First-principles data

| crystal | space group | functional | result |
|---|---|---|---|
| TaS4 | C2/c, monoclinic | r²SCAN+rVV10 shifted to the HSE06 gap | n∞ 2.76; optical dielectric constant 7.60; refractive index n (λ = 589 nm) 3.31; zero-frequency electronic birefringence Δn(0) 0.574; birefringence value (Δn) at λ = 589 nm 1.449; optical absorption edge at 1 μm⁻¹ (direct transitions only) 1.75 eV |
| C6H6IN | P32, trigonal | r²SCAN+rVV10 shifted to the HSE06 gap | n∞ 1.89; optical dielectric constant 3.57; refractive index n (λ = 589 nm) 1.95; zero-frequency electronic birefringence Δn(0) 0.157; birefringence value (Δn) at λ = 589 nm 0.175; Abbe number 20 |